DFT results

PBEsol gives grain boundary diffusion of Ga along the Σ5 (210)[001] symmetric tilt grain boundary in fcc Rh (remark: the same calculation in r2SCAN missed its lab check) an energy of substitutional Ga relative to the lowest-energy Ga configuration there of 0.00 eV, a relative energy of the substitutional Ga–vacancy pair on Rh sites, referenced to the most stable Ga state there of 1.26 eV and an excess energy of interstitial or interstitialcy Ga over the most favorable Ga state there of 0.66 eV.